DFT results

Q: What does HSE06 on r2SCAN+rVV10 geometries give for a (100)-oriented TiO₂/SnO₂ superlattice in the rutile structure (2 and 2 cation planes in turn, stress-free) (remark: not checked against measurements)?
A: The total energy referenced to 0.5 rutile-phase TiO₂ plus 0.5 rutile-phase SnO₂ is 62.5 meV per formula unit.